DFT results

bixbyite indium oxide (Ia-3, cubic), germanium replacing indium paired with nitrogen replacing oxygen (GeIn–NO), charge +3, spin 1/2, on the In site with 6 O at a mean 2.19 Å, about C1 symmetry, nucleus: In with 6 O at 2.11 to 2.33 Å, 3.19 Å from the atom with the most spin
functional: r²SCAN on HSE06 geometries
C_Q(¹¹⁵In): 223 MHz
atomic spin population (Voronoi partitioning): 0.007 electrons